Within DFT-r2SCAN, Al7Ba2Mg (P-4m2) (remark: doubtful) is found to have a density of states within about 0.2 eV of the Fermi energy of 0.262 states/eV per atom.

GaTiZnZr (I-4m2) was studied in HSE03+SOC, where its density of states within about 0.2 eV of the Fermi energy equals 0.677 states/eV per atom and its mean Fermi velocity ⟨vF⟩ equals 3.510 10⁵ m/s.

Ge2Ir (Fm-3m) (in the IrSn2 lattice) was studied in r2SCAN+rVV10, where its density of states within about 0.2 eV of the Fermi energy equals 0.469 states/eV per atom, its mean Fermi velocity ⟨vF⟩ equals 6.737 10⁵ m/s, its direction-averaged ωp equals 5.425 eV and its ρ × λ (directional average) equals 13.01 10⁻¹⁶ Ω m².

Within BEEF-vdW, anti-ThCr2Si2-type BiGd2O2 (uniaxial strain ε = +1% along [001]) is found to have a density of states within about 0.2 eV of the Fermi energy of 0.164 states/eV per atom, a spin polarization P close to the Fermi level of -20.37 %, a highest spin magnetic moment among all atomic sites of 6.741 μ_B, a strain energy per atom of 0.379 meV/atom and a uniaxial stress (tension positive) of 0.794 GPa.

ordered Sn0.5Si2.5C (Amm2) was studied in rSCAN, where its density of states within about 0.2 eV of the Fermi energy equals 0.208 states/eV per atom.

LiNPdSr2 (P4/mmm) was studied in DFT-PBEsol, where its density of states within about 0.2 eV of the Fermi energy equals 0.151 states/eV per atom, its polycrystalline shear modulus in the Voigt-Reuss-Hill approximation equals 31.06 GPa, its E_Hill equals 77.44 GPa, its elastic tensor component C11 equals 117.0 GPa, its elastic tensor component C12 equals 31.50 GPa and its elastic tensor component C13 equals 19.86 GPa.

Within vdW-DF-C09, Ti4V (I4/m) is found to have a density of states within about 0.2 eV of the Fermi energy of 1.929 states/eV per atom.

Ni6TaV (Cmmm) (uniaxial strain ε = +3% along [100]) was studied in DFT (LDA), where its density of states within about 0.2 eV of the Fermi energy equals 0.573 states/eV per atom.

ordered Zr2In0.5Ga0.5 (I422) was studied in DFT-PBEsol, where its density of states within about 0.2 eV of the Fermi energy equals 0.967 states/eV per atom, its polycrystalline shear modulus in the Voigt-Reuss-Hill approximation equals 51.30 GPa, its E_Hill equals 133.1 GPa, its elastic tensor component C11 equals 150.1 GPa, its elastic tensor component C12 equals 87.70 GPa and its elastic tensor component C13 equals 83.60 GPa.

CsCl-type LiPd (Pm-3m) ((111) in-plane biaxial strain of +1%) was studied in DFT (LDA), where its density of states within about 0.2 eV of the Fermi energy equals 0.350 states/eV per atom, its mean Fermi velocity ⟨vF⟩ equals 7.745 10⁵ m/s, its strain energy per atom equals 1.202 meV/atom and its average of the two in-plane principal stresses (tension taken as positive) equals 1.807 GPa.

Within WC, CoPt7 (I4/mmm) is found to have a density of states within about 0.2 eV of the Fermi energy of 1.438 states/eV per atom, a spin polarization P close to the Fermi level of -24.81 % and a highest spin magnetic moment among all atomic sites of 2.086 μ_B.

Within OFR2, HfS3TeZr (P3m1) ((0001) in-plane biaxial strain of +0.75%) is found to have a density of states within about 0.2 eV of the Fermi energy of 0.203 states/eV per atom.

NbPd4 (I4/m) was studied in DFT (LDA), where its density of states within about 0.2 eV of the Fermi energy equals 0.800 states/eV per atom.

WC-type ruthenium monoboride was studied in TM, where its density of states within about 0.2 eV of the Fermi energy equals 0.267 states/eV per atom and its mean Fermi velocity ⟨vF⟩ equals 6.738 10⁵ m/s.

Hf3NO (R3m) (in the Hf3CN lattice) was studied in r2SCAN+D3(BJ)-ATM, where its density of states within about 0.2 eV of the Fermi energy equals 0.363 states/eV per atom.

Within r2SCAN+SOC, InPd4SnZn2 (P4/mmm) is found to have a density of states within about 0.2 eV of the Fermi energy of 0.334 states/eV per atom.